Computed values

We ran DFT-LDA on a (010) slab of monoclinic CoPS (cobalt phosphosulfide) (space group P21/c) (10.7 Å slab) (remark: doubtful: the gap is so narrow that the bands may be crossed or inverted) and found that its calculated smallest direct gap is 0.153 eV.

We ran HSE06 hybrid DFT on the (010) surface of Hg5Se3Te2 (space group Imm2) (11.1 Å film) and found that its calculated smallest direct gap is 0.869 eV.

When tetragonal As2Ga4NSb (space group I-42m) is calculated with HSE06 hybrid DFT, the calculated smallest direct gap is 1.034 eV.

When tetragonal LaVO4 (lanthanum vanadate) (space group P4/nbm) is calculated with MS-B86bl, the calculated smallest direct gap is 2.964 eV.

We ran LAK on the rhombohedral H2HfTe(11-20) surface (space group R3m) (10.6 Å slab) and found that its calculated smallest direct gap is 1.255 eV.

We ran N12 on trigonal Ac2Br2Si (space group P-3m1) and found that its calculated smallest direct gap is 0.450 eV.

We ran HSE06+D3 on a 2D form of monoclinic Cl2PtS2 (space group C2/m) (3L) and found that its calculated smallest direct gap is 1.390 eV.

When the monoclinic ordered Sc0.5Ga0.5N(010) surface (space group C2/m) (6.2 Å slab) is calculated with HSE12s (remark: doubtful: the cells may differ in a second way, such as a distortion that only some of them made, so their differences needn't come from the stated change), the calculated smallest direct gap is 1.862 eV.

We ran r2SCAN+D3(BJ) on a 2D form of niobium trisulfide-I (space group P-1) (1 ML) and found that its calculated smallest direct gap is 0.978 eV. Experiment gives bulk NbS3 (type II, P21/m) a band gap of 0.38 eV (Peierls gap 2Δ of the charge-density-wave state).

We ran HSE06 hybrid DFT on KAcSeTe (space group R3m) and found that its calculated smallest direct gap is 3.177 eV.

When a 2D form of monoclinic S2Sb (space group C2/m) (1 ML) is calculated with HSE06+D3, the calculated smallest direct gap is 2.870 eV.

We ran rev-vdW-DF2 on a 2D form of monoclinic Hf2S4Se2Ti (space group C2/m) (1 ML) and found that its calculated smallest direct gap is 0.253 eV.

We ran DFT-LDA on the rhombohedral AsInTeZn(11-20) surface (space group R3m) (8.6 Å slab) and found that its calculated smallest direct gap is 1.102 eV.

We ran HISS on a (010) surface slab of ordered AlP0.6As0.4 (film thickness ~8 Å, {110}-oriented with respect to the parent cubic axes, Sb in place of the outermost As) and found that its calculated smallest direct gap is 2.227 eV.

When the monoclinic CuScSe2(001) surface (space group C2/m) (11.7 Å slab) is calculated with HSE12s, the calculated smallest direct gap is 1.898 eV.

We ran HSE06 hybrid DFT on the orthorhombic ordered K0.5Na0.5C(010) surface (space group Pnma) (5.4 Å slab) and found that its calculated smallest direct gap is 4.106 eV.

When rhombohedral MgN2Ti (space group R-3m) is calculated with HSE06 hybrid DFT, the calculated smallest direct gap is 2.593 eV.

We ran DFT (PBEsol) on the trigonal RbSTl(11-20) surface (space group P3m1) (6.4 Å slab) and found that its calculated smallest direct gap is 1.588 eV.

When the monoclinic ordered AlAs0.6Sb0.4(010) surface (space group Cm) (4.2 Å slab) is calculated with HSEsol, the calculated smallest direct gap is 2.464 eV.

When the (001) surface of Y2Te3 (space group Fddd) (6.4 Å film) is calculated with DFT-LDA, the calculated smallest direct gap is 1.015 eV.

When the scheelite-type barium tungstate(001) surface (9.4 Å slab) is calculated with r2SCAN meta-GGA, the calculated smallest direct gap is 5.003 eV.

When tetragonal CsNaPo (space group P4/nmm) is calculated with HSEsol, the calculated smallest direct gap is 2.029 eV and the hole mass (harmonic mean over directions) is 0.789 m_e.

We ran HSE06 hybrid DFT on the monoclinic As4BGa2In(010) surface (space group Cm) (3.9 Å slab) and found that its calculated smallest direct gap is 2.301 eV.

When a (110) surface slab of CaMgP2Sr (~8 Å thick, indexed on the ordered crystal's axes, outermost Ca replaced by Cd) is calculated with HISS, the calculated smallest direct gap is 1.806 eV.